DFT results

At the r2SCAN+D4 level, CdI2-type SiS2 (P-3m1) shows a computed band gap of 1.74 eV. At the r²SCAN level, Cu3IrZn8 (Pm-3m, No. 221) shows a computed band gap of 0.00 eV. According to HSE, BaBiCuSe3 (Cmcm, No. 63) has a computed band gap of 2.10 eV. At the HSE level, Pt2Ni3Al5 (C2/m) (+3% biaxial strain in the (001) plane) shows a computed band gap of 0.00 eV. At the r²SCAN level, Be2Zn3S3Te2 (R3m, No. 160) shows a computed band gap of 1.11 eV. According to GFN1-xTB (tight binding), Ti4O5 (I4/m, No. 87) (+2% biaxial strain in the (001) plane, other dimensions held) has a computed band gap of 0.00 eV. At the r²SCAN level, Rb2AgRhCl6 (Fm-3m, No. 225) shows a computed band gap of 1.02 eV. At the HSE level, ScNbNi4Al2 (P-6m2, No. 187) shows a computed band gap of 0.00 eV. According to r²SCAN, Pu2Rh2In (P4/mbm, No. 127) (+2.4% uniaxial strain along [100]) has a computed band gap of 0.00 eV. At the GGA-PBEsol level, Mg3Y3RhCuZn (P-62c, No. 190) (+2.25% shear strain between [1-100] and [11-20]) shows a computed band gap of 0.00 eV. At the HSE level, CoPt3Ni2Si3 (Imm2) shows a computed band gap of 0.00 eV. At the SCAN level, Cd5OTe4 (I-4m2, No. 119) (at 1 GPa) shows a computed band gap of 0.68 eV. At the B3PW91 level, Cd2SnSe3S (Cm, No. 8) shows a computed band gap of 2.43 eV. According to GGA-PBEsol, V6SnGe (Pm-3, No. 200) has a computed band gap of 0.00 eV. According to rev-vdW-DF2, B2 RhGa (Pm-3m) has a computed band gap of 0.00 eV. According to GW (G₀W₀@r2SCAN), CdTeMoO6 (P21212, No. 18) (on the lattice of CoTeMoO6) has a computed band gap of 4.48 eV. Experimentally, unstrained CdTeMoO6 (tetragonal, P-421m) has a band gap of 3.59 eV. At the HSE12 level, lithium hexafluorotitanate (P42/mnm, No. 136) shows a computed band gap of 7.35 eV. At the HSE level, Nb4MoSi3C8 (P3m1, No. 156) shows a computed band gap of 0.00 eV. At the r²SCAN level, CoNi5 (P4/mmm, No. 123) (+0.5% biaxial strain in the (001) plane) shows a computed band gap of 0.00 eV. According to B3PW91, NaCdF3 (R3c, No. 161) (on the lattice of NaHgF3) has a computed band gap of 5.65 eV. At the GGA-PBEsol level, HfWN2 (P-6, No. 174) (+1.6% biaxial strain in the (10-10) plane, other dimensions held) shows a computed band gap of 0.00 eV. According to rMS-RPBEl, HgZn4Se2Te3 (R3m) has a computed band gap of 0.00 eV. At the DFT-LDA level, ZrNb4 (C2/m, No. 12) shows a computed band gap of 0.00 eV. According to GGA-PBEsol, TaPd2 (Immm, No. 71) has a computed band gap of 0.00 eV. At the WC level, Sc5Ge3 (P63/mcm, No. 193) shows a computed band gap of 0.00 eV. At the r²SCAN level, Rb4Al5In (Imm2, No. 44) (remark: doubtful: the gap is so narrow that the bands may be crossed or inverted) shows a computed band gap of 0.11 eV. At the MS2 level, MgGeZnSe3 (P3m1, No. 156) (on the lattice of MgSnZnSe3) shows a computed band gap of 0.33 eV. At the sX-LDA level, MgAuAs (P63/mmc, No. 194) shows a computed band gap of 0.00 eV. According to LC-ωPBE, CuZnHgBSe4 (I-4, No. 82) (+0.5% uniaxial strain along [100]) has a computed band gap of 5.80 eV. According to HSE06+D3, HfPtO4 (I41md, No. 109) has a computed band gap of 2.84 eV. According to HSE, ZrTi2N3 (I4/mmm, No. 139) has a computed band gap of 0.00 eV. According to SG4, PbHg2STe2 (P3m1) has a computed band gap of 0.00 eV.